orthorhombic VNiPtSi$_{3}$ (I2$_{1}$2$_{1}$2$_{1}$)
functional: GGA-PBEsol
density of states within about 0.4 eV of the Fermi level: 0.662 states/eV per atom
spin polarisation near the Fermi level: 26.84 %
largest spin moment on one atom: 0.470 μB
energy of mixing from VNi2Si3 and VPt2Si3 in the P-4m2 structure: 11.83 meV/atom

triclinic ordered Zn$_{2}$MgIn$_{0.25}$Ga$_{0.75}$ (P-1)
functional: N12
density of states within about 0.4 eV of the Fermi level: 0.331 states/eV per atom

rhombohedral Ir$_{2}$PdSn$_{4}$ (R-3m)
functional: optB88-vdW
density of states within about 0.4 eV of the Fermi level: 0.435 states/eV per atom

hexagonal Nb$_{4}$AlC$_{2}$As (P-6m2)
functional: vdW-DF3-opt1
density of states within about 0.4 eV of the Fermi level: 0.383 states/eV per atom

W8Cr (I4/mmm), neutral Cr-on-W antisite (14-fold site), 27-atom cell
functional: HISS
density of states within about 0.4 eV of the Fermi level: 0.321 states/eV per atom

orthorhombic Ba$_{2}$Au$_{3}$Si (Pmm2)
functional: HSE
density of states within about 0.4 eV of the Fermi level: 0.450 states/eV per atom

rhombohedral Ta$_{6}$TiC$_{7}$ (R-3m)
functional: MS-B86bl
density of states within about 0.4 eV of the Fermi level: 0.299 states/eV per atom

NiCu3Al2 (P3m1), Si substituting for Al (site 3 of 4), 6.25% Si
functional: DFT-LDA
density of states within about 0.4 eV of the Fermi level: 0.505 states/eV per atom
net spin moment of the cell: 0.002 μB
largest spin moment on one atom: 0.001 μB